DFT results

With transition-state theory on r²SCAN+rVV10 (no better than guessing on published processes), we obtain for the initial uptake of tetrakis(dimethylamido)hafnium after the inhibitor butylphosphonic acid (100 Pa; a layer with a one-molecule gap in each cell wherever it stays) on bare Mo(110) versus amorphous HfO2 with 6.7 OH per nm² (precursor at 10 Pa) (remark: this method missed its lab check on sticking probabilities; first steps on ideal surfaces, not a film's selectivity; one patch of a glass that a learned potential made; this approach missed its lab check on selectivity; uptake on HfO2 may be too high; uptake on Mo(110) may be too low) a log10 of the relative uptake rate on Mo(110) versus HfO2 at 150 °C of -51.3 and a log10 of the relative uptake rate on Mo(110) versus HfO2 at 250 °C of -42.5.